r²SCAN gives Pb3O2S (space group I4/mmm) a density of 6.07 g/cm³, an energy above competing phases of 185 meV/atom and a cohesive energy of 3.72 eV/atom.
r²SCAN gives Mo2ReO6 (space group P42/mnm) a density of 8.09 g/cm³, a cohesive energy of 5.86 eV/atom and a states at Fermi level of 0.259 per eV per atom.
r²SCAN gives TlTaSe2 (space group P-6m2) a density of 9.00 g/cm³, an energy above competing phases of 17 meV/atom, a cohesive energy of 4.53 eV/atom and a states at Fermi level of 0.47 per eV per atom.
r²SCAN predicts that La3Ni2B14 (space group I4/mmm) has a density of 5.57 g/cm³, an energy above competing phases of 91 meV/atom, a cohesive energy of 6.19 eV/atom and a states at Fermi level of 0.28 per eV per atom.
r2SCAN+D4 predicts that Ga2TiI6 (space group P21/c) has a density of 4.94 g/cm³ and an energy above competing phases of 71 meV/atom.
r²SCAN predicts that YRu3Ga2 (space group P6/mmm) has a density of 8.67 g/cm³, an energy above competing phases of 62 meV/atom, a cohesive energy of 5.15 eV/atom and a states at Fermi level of 0.66 per eV per atom.
r2SCAN+rVV10 predicts that Cs2Hg3Ge2Te8 (space group C2) has a density of 5.76 g/cm³ and a cohesive energy of 2.52 eV/atom.
PBE gives Au2Se (space group Pn-3m) a density of 8.95 g/cm³ and a cohesive energy of 2.91 eV/atom.
r2SCAN+U+rVV10 gives MnTiI2Cl2 (space group P-3m1) a density of 4.18 g/cm³ and an energy above competing phases of 86 meV/atom.
r2SCAN+U predicts that Co2WCl7 (space group Pmc21) has a density of 3.03 g/cm³ and an energy above competing phases of 47 meV/atom.
r²SCAN predicts that tetragonal potassium azide has a density of 2.06 g/cm³ and a cohesive energy of 4.00 eV/atom. Measurements on it find a density of 2.04 g/cm³ (293 K).
optB86b-vdW predicts that BaRhSi (space group P213) has a density of 6.17 g/cm³ and a states at Fermi level of 0.859 per eV per atom.